Simulation summary

non-SCC DFTB (tight binding) gives 6H-SiC (P63mc) a total energy with respect to the R3m structure of -1.07 meV atom⁻¹.